Calculated properties

According to HSE06, Ag2HgSiSe4 in I-42m has a cell parameter a of 5.849 angstrom, a c of 12.17 angstrom, a ρ_calc of 6.063 g/cc, a mean nearest-neighbour (NN) spacing of 2.434 angstrom and a minimum atomic pair distance r_min of 2.291 angstrom. At the PBEsol level, a (0001) thin film of NiSe (~8 Å thick) shows a cell parameter a of 8.776 angstrom, a mean nearest-neighbour (NN) spacing of 2.240 angstrom and a thickness d from the bottommost to the topmost atom of 5.744 angstrom. According to r2SCAN, CoNi2 in No. 71 has a cell parameter a of 2.443 angstrom, a unit-cell parameter b of 3.526 angstrom and a c of 7.353 angstrom. According to r2SCAN, an O_N center in La2N2Ni in No. 139 (1 in every 10 substituted) has a cell parameter a of 3.745 angstrom, a c of 12.08 angstrom, a d_avg (doped site to nearest atom) of 1.914 angstrom and a relative change in mean atomic volume of -0.528 %.